First-principles data

DFT-HSE06 predicts that CsTe2S4 [No. 1] has a calculated min. direct gap of 2.43 eV and a calculated band-gap energy (incl. SOC) of 2.25 eV.

DFT-r2SCAN predicts that the Ti-Mn compound TiMn [No. 221] has a shear modulus of elasticity of 55 GPa and an E of 136 GPa.

derived from diffusion Monte Carlo on cohesion (with LDA's fixed nodes) and from the RPA on formation and cohesion (on r2SCAN's orbitals) predicts that wurtzite AlN [P63mc] has a RPA underestimation of the cohesive energy of 0.19 eV/atom.

DFT-r2SCAN gives rubidium lithium cadmium oxide (RbLiCdO2) [No. 12] a calculated E_gap of 1.73 eV.